r²SCAN+rVV10 run on Mg2Ca3As2Te2 (R-3m), neutral tellurium vacancy, tellurium-rich environment finished: formation enthalpy = 4.52 eV
r²SCAN run on Pd2Ta (I4/mmm), neutral tantalum vacancy, tantalum-rich environment finished: formation enthalpy = 2.93 eV
r²SCAN+U run on lithium metavanadate (LiVO3) (P2_1/c), neutral oxygen vacancy, oxygen-rich environment finished: formation enthalpy = 2.77 eV
r²SCAN run on Mg2Ca2As2Se (R-3m), neutral selenium vacancy, selenium-rich environment finished: formation enthalpy = 5.15 eV
PBEsol run on Hf6ScLu7N14 (R-3), neutral nitrogen vacancy, nitrogen-rich environment finished: formation enthalpy = 4.19 eV
r²SCAN+rVV10 run on BaSn2Bi (R-3m), neutral Bi vacancy, Bi-rich finished: formation enthalpy = 0.53 eV
r²SCAN+rVV10 run on Pb3Bi2S6 (R-3m), neutral Bi vacancy, Bi-rich finished: formation enthalpy = 3.13 eV
r²SCAN+rVV10 run on Cs2AgSbBr6 double perovskite (Fm-3m), neutral Br vacancy, Br-rich finished: formation enthalpy = 2.31 eV